Computed values

When RbKNaBi [F-43m] is calculated with DFT (r2SCAN), the energy of formation is -0.50 eV/atom.